Computed values

Crystal & System & Functional & Remark & Change on doping in the vacuum-level step (polarization's positive face minus polarization's negative face) [eV] \\
\hline
free-standing Hf$_{0.5}$Zr$_{0.5}$O$_{2}$ slab (parent phase: polar orthorhombic Pca21, orientation: (001), cation layers: 6) & polar along c, Hf and Zr alternating plane by plane, 1×2 supercell, 2 OH⁻ added to the positive end and 2 H⁺ added to the negative end of the polarization, 1 Mg replacing Hf and 1 missing O per 53 Å² cell, dopants placed in the outermost cation layer at the negative end & LDA on r2SCAN+rVV10 geometries & not checked against measurements; includes a lasting rearrangement of the host; sensitive to the arrangement of H & 0.06 \\